Calculated properties

| crystal | case | theory | remark | result |
|---|---|---|---|---|
| β-Si3N4(0001) with 6.0 NH2 and 6.0 NH per nm² | band of the symmetric N-H stretch of weakly hydrogen-bonded NH2 bonded to Si (4 modes per cell) at the reacting site before the step N-MoF5* + N2H4 → N-MoF4(NHNH2)* + HF (earlier: MoF6 binds at N-H and loses F as HF; one surface proton had also moved), 1.5 nm² cell | rev-vdW-DF2 | not checked against measurements | IR band intensity per simulation cell (electric field along the surface normal) 25 km/mol |
| hydroxyl-covered (0001) face of alpha-Al₂O₃ with 15.3 bridged OH groups/nm² | band of the umbrella of CH3 bonded to N (2 modes per cell) at the reacting site after the step O-H* + SiMe2(NMe2)2 → O-SiMe2(NMe2)* + HNMe2, 1.4 nm² per periodic cell | PBEsol | not checked against measurements; the product may have lower forms; rough, from few k-points | per-cell infrared absorption intensity summed over x and y in the surface plane 3.4 km/mol |
| α-cristobalite SiO2(101) with 4.9 single silanols per nm² | band of the Hf-O stretch of OH bonded to Hf (one mode per cell) at the reacting site after the step Hf-O-H* + SiH3(NiPr2) → Hf-O-SiH3* + HNiPr2 (earlier: HfCl4 binds at O-H and loses Cl as HCl, then H2O replaces the grafted group's Cl with OH, releasing HCl (three times)), 1.6 nm² cell | PBEsol | not checked against measurements; the product may have lower forms; less sure, as it couples to atoms that were held | IR band intensity per simulation cell (electric field along the surface normal) 0.1 km/mol |
| otherwise H-terminated Si(001)-2×1 | band of the antisymmetric deformation of SiH3 bonded to Si (mixed with the antisymmetric deformation of SiH3 bonded to Ge; 2 modes per cell) at the reacting site after the step Si2H6(g) → SiH3* + SiH3* (at the two atoms of one dimer (bare Si and bare Ge)), 2.4 nm² per periodic cell | PBEsol | not checked against measurements; the product may have lower forms; rough, from few k-points | per-cell infrared absorption intensity summed over x and y in the surface plane 170 km/mol |